{"formula": "layer of atomic N on the Ni/Si-terminated NiSi(111) surface", "case": "axes b < a < c, 5.2 N atoms/nm²", "xc": "RPBE on rescaled rev-vdW-DF2 geometries", "remark": "the same calculation in rev-vdW-DF2 missed its lab check on pure metals; the layer reconstructs the surface, and other reconstructions may be lower", "mean adsorption energy per N atom (N taken from gaseous NH3 minus 3/2 H2, negative if exothermic) [eV]": 0.48}
{"formula": "layer of atomic N on the Al/Sc-terminated Al3Sc(111) surface", "case": "N coverage of 4.6 atoms/nm²", "xc": "RPBE on rescaled rev-vdW-DF2 geometries", "remark": "the same calculation in rev-vdW-DF2 missed its lab check on pure metals", "mean adsorption energy per N atom (N taken from gaseous NH3 minus 3/2 H2, negative if exothermic) [eV]": -0.22}
{"formula": "layer of atomic N on the Si-terminated C54-TiSi2(111) surface", "case": "axes a < b < c, 4.4 N atoms/nm²", "xc": "RPBE on rescaled rev-vdW-DF2 geometries", "remark": "the same calculation in rev-vdW-DF2 missed its lab check on pure metals; the clean surface is partly reconstructed", "mean adsorption energy per N atom (N taken from gaseous NH3 minus 3/2 H2, negative if exothermic) [eV]": -0.07}